| Compound | Symmetry | Case | Functional | Remark | Result | experiment |
|---|---|---|---|---|---|---|
| luzonite (Cu3AsS4) | - | substitutional lithium on the arsenic site, 1-in-4 replacement | HSE06 hybrid DFT | - | density of states within about 0.4 eV of the Fermi level 0.355 states/eV per atom | - |
| orthorhombic yttrium monoaluminate | Pnma | - | r2SCAN meta-GGA | - | hole mass (harmonic mean over directions) 1.048 m_e | - |
| CoSBr | C2/m | sheet, 1 layer | DFT-LDA | - | ionization energy 5.75 eV | - |
| cubic Pd3In7 | Im-3m | substitutional hafnium on the indium site (7-fold site), 1-in-28 replacement | DFT-LDA | doubtful: it includes the strain energy of another functional's geometry | substitution energy 0.62 eV | - |
| hexagonal Sr2CaAg6 (10-10) | P6/mmm | thickness t = 21.2 Å | DFT (PBEsol) | - | work function 3.40 eV | - |
| rhombohedral TiAlN2 | R-3m | - | MACE-MPA-0 (machine-learned potential) | - | formation energy -1.41 eV/atom | - |
| La2ScGe2 | P4/mbm | (100) surface, 14.9 Å film | DFT-LDA | - | work function 2.72 eV | - |
| HfCrRuAl | F-43m | (110) surface, 11.0 Å film | HSE06 hybrid DFT | - | work function 4.20 eV | - |
| trigonal RbInW2O8 | P-3m1 | substitutional phosphorus on the oxygen site (1-fold site), x_P = 4.17% | r2SCAN meta-GGA | - | net spin moment of the cell 1 μB; largest spin moment on one atom 0.441 μB | - |
| rhombohedral Mg2RhBiO6 | R3 | - | HSE06 hybrid DFT | - | calculated widest gap near the Fermi level 1.399 eV; calculated gap between filled and empty levels 1.051 eV | - |
| Ca2Au2PSb | P3m1 | Bi substituting for Sb, 1 in 9 | DFT (PBEsol) | doubtful | density of states within about 0.4 eV of the Fermi level 0.223 states/eV per atom | - |
| tetragonal Pd3Ni | P4/mmm | - | r2SCAN meta-GGA | - | density of states within about 0.4 eV of the Fermi level 0.988 states/eV per atom; spin polarisation near the Fermi level -50.42 %; largest spin moment on one atom 1.097 μB | - |
| cubic SrRuO3 | Pm-3m | - | WC | - | net magnetic moment 0.31 μB/atom | SrRuO3 (GdFeO3-type orthorhombic perovskite, Pnma): saturation moment per atom 0.32 μB (approximate) |
| monoclinic TaMoS3Se | Cm | substitutional fluorine on the sulfur site (site 1 of 3), 1-in-18 replacement | rVV10 | - | substitution energy -1.84 eV | - |
| tetragonal Rb2TiBr4Cl2 | I4/mmm | - | HSE06 hybrid DFT | - | calculated band gap 2.72 eV | - |
| tetragonal Rh2MoO6 (001) | P4_2/mnm | thickness t = 18.0 Å | r2SCAN meta-GGA | - | surface energy 1.60 J/m2 | - |
| monoclinic HgGa2Se2 (010) | C2/m | thickness t = 5.6 Å | r2SCAN meta-GGA | doubtful: it includes the strain energy of another functional's geometry | surface energy 0.54 J/m2 | - |
| ScZrPtPd | - | (110) slab, thickness ≈ 9 Å | r2SCAN meta-GGA | - | work function 3.67 eV | - |
| theta-aluminum(III) oxide | - | substitutional germanium on the oxygen site (site 2 of 3), 1-in-36 replacement | HSE06 hybrid DFT | doubtful: it includes the strain energy of another functional's geometry | substitution energy 12.43 eV | - |
| SrRhBi | P21/m | (100) surface, 10.9 Å film | r2SCAN meta-GGA | - | density of states within about 0.2 eV of the Fermi level 0.391 states/eV per atom | - |
| trigonal Rh2Co3Ni (11-20) | P3m1 | thickness t = 5.1 Å | HSE06 hybrid DFT | - | net magnetic moment 1.56 μB/atom | - |
| cubic MgRuCoSi (110) | F-43m | thickness t = 6.2 Å | HISS | - | work function 4.16 eV | - |
| FePt4Ni4 | I4/mmm | - | HSE06 hybrid DFT | - | calculated band gap 0.00 eV | - |
| Mg2HgZnSe4 | I-42m | (100) surface, 8.9 Å film | HSE06 hybrid DFT | - | electron affinity 4.15 eV | - |